{"formula": "InGaS2", "case": "sheet", "xc": "PBEsol+D3(BJ)", "remark": "doubtful", "electron affinity [eV]": 3.9}
{"formula": "O2PbSn", "sg": "Cm, monoclinic", "xc": "SevenNet-l3i5 (machine-learned potential)", "remark": "doubtful: it includes the strain energy of another functional's geometry", "formation energy [eV/atom]": -1.1}
{"formula": "antimony telluride", "sg": "R-3m, rhombohedral", "case": "-1.5% uniaxial strain parallel to [11-20]", "xc": "PET-OMAD-S+D3(BJ) (machine-learned potential)", "lowest optical phonon at the zone centre (negative if imaginary) [cm⁻¹]": 56.92}
{"formula": "Cs4Se4Ti", "sg": "P-43m, cubic", "xc": "HSE06", "computed band gap [eV]": 3.2}
{"formula": "Mo3S8Ta", "sg": "Imm2, orthorhombic", "case": "+1% uniaxial strain parallel to [001]", "xc": "PBE+D3(BJ)", "remark": "doubtful", "density of states within about 0.4 eV of the Fermi level [states/eV per atom]": 0.228}
{"formula": "AlCoN2Ti4", "sg": "P-6m2, hexagonal", "case": "external pressure of 1.5 GPa", "xc": "r²SCAN", "density of states within about 0.2 eV of the Fermi level [states/eV per atom]": 0.724}
{"formula": "GaIn2N4Sc", "sg": "Cm, monoclinic", "case": "-1.5% (001) biaxial strain, out-of-plane dimension fixed", "xc": "LDA", "energy relative to the unstrained cell [meV/atom]": 7.046, "mean in-plane stress, positive in tension [GPa]": -5.604}
{"formula": "AlSc2N3", "sg": "C2/m", "case": "C2/m order with 44% unlike pairs", "xc": "TPSS", "remark": "doubtful: it includes the strain energy of another functional's geometry", "formation energy [eV/atom]": -1.7}
{"formula": "HfS2TaTe2", "case": "isolated sheet, +1% equibiaxial in-plane strain", "xc": "PET-OMat-S (machine-learned potential)", "energy relative to the unstrained cell [meV/atom]": 1.659, "mean in-plane stress, positive in tension [N/m]": 0.684}
{"formula": "Ge2Pd7Si2", "sg": "P3m1, trigonal", "case": "at the lattice parameters of Ni7Ge2Si2", "xc": "PBEsol", "density of states within about 0.4 eV of the Fermi level [states/eV per atom]": 0.330}
{"formula": "2H-silver cobalt oxide", "sg": "P63/mmc, hexagonal", "case": "+2.25% (0001) biaxial strain, out-of-plane dimension fixed", "xc": "PBEsol", "remark": "without LO-TO splitting", "highest zone-center phonon [cm-1]": 617}
{"formula": "ordered AlAs0.5P0.5", "sg": "P-4m2, tetragonal", "xc": "LDA", "volume [Å³/atom]": 21}